Within r²SCAN+rVV10, C6H11N3O3 (P21) is found to have a calculated bandgap energy of 4.97 eV.

Co5Ni3 (I-4m2) was studied in r2SCAN, where its calculated bandgap energy equals 0.00 eV.